compound	space group	system	method	result
fluorite cadmium fluoride	Fm-3m, no. 225	under biaxial strain of -3.6% in the (001) plane	PBEsol+D3(BJ)	energy relative to the unstrained cell 25.12 meV/atom; mean in-plane stress, positive in tension -7.799 GPa
titanium dioxide-II	-	[001] axis strained by +1%, remaining dimensions unchanged	MACE-MPA-0 (machine-learned potential)	energy relative to the unstrained cell 1.107 meV/atom; uniaxial stress, positive in tension 3.315 GPa
ordered Ge0.5Si0.5O2	Cmmm, no. 65	uniaxial strain ε = -1.2% along [001]	rigid-ion Morse (force field)	energy relative to the unstrained cell 1.758 meV/atom; uniaxial stress, positive in tension -5.308 GPa
Al3P2As	P3m1, no. 156	uniaxial strain ε = -1.5% along [0001]	MS2	energy relative to the unstrained cell 2.373 meV/atom; uniaxial stress, positive in tension -2.333 GPa
ZrMoN2	C2/m	+0.8% biaxial strain in the (001) plane	DFT (PBEsol)	energy relative to the unstrained cell 1.592 meV/atom; mean in-plane stress, positive in tension 3.247 GPa
GaAl2InS6	R3, no. 146	under biaxial strain of +1.2% in the (11-20) plane	PET-MAD-S 1.6+D3(BJ) (machine-learned potential)	energy relative to the unstrained cell 2.831 meV/atom; mean in-plane stress, positive in tension 2.000 GPa
Ruddlesden–Popper Sr3V2O7	I4/mmm	+1% uniaxial strain along [001]	PET-OMAD-S (machine-learned potential)	energy relative to the unstrained cell 0.718 meV/atom; uniaxial stress, positive in tension 1.902 GPa
NbTaAg2O6	R3, no. 146	under biaxial strain of -2% in the (11-20) plane	PET-OMAD-S+D3(BJ) (machine-learned potential)	energy relative to the unstrained cell 7.440 meV/atom; mean in-plane stress, positive in tension -5.104 GPa
NiFe	C2/m	+0.75% biaxial strain in the (100) plane	PET-OMat-S (machine-learned potential)	energy relative to the unstrained cell 1.264 meV/atom; mean in-plane stress, positive in tension 2.415 GPa
Mo2NbTaSe8	-	free-standing 2D crystal, in-plane uniaxial ε = -0.75%, ⊥ shortest lattice translation	GFN1-xTB (tight binding)	energy relative to the unstrained cell 0.345 meV/atom; uniaxial stress, positive in tension -0.526 N/m
Ga4As3Sb	R3m	-1.6% biaxial strain in the (0001) plane	DFT (LDA)	energy relative to the unstrained cell 5.819 meV/atom; mean in-plane stress, positive in tension -2.532 GPa
NiCu2Zn	P4/mmm	+1% biaxial strain in the (001) plane	PET-MAD-S 1.6 (machine-learned potential)	energy relative to the unstrained cell 1.364 meV/atom; mean in-plane stress, positive in tension 1.807 GPa